Computed values

orthorhombic GeS [Pnma], +1% uniaxial strain along [010] / rev-vdW-DF2 / calculated energy band gap 1.08 eV [measured: unstrained GeS (Pnma): band gap 1.77 eV (298 K)]
L12 Pd$_{3}$Au [Pm$\bar{3}$m, #221], -1% biaxial strain in the (110) plane / PW91 / calculated energy band gap 0.00 eV
GaAl$_{3}$Sb$_{2}$As$_{2}$ [Pm, #6], +2% uniaxial strain along [010] / PBEsol / calculated energy band gap 0.27 eV
Ru-Co-Ni compound Ru$_{2}$Co$_{2}$Ni [R3m, #160], on the lattice of Fe2Co2Ni / LDA / calculated energy band gap 0.00 eV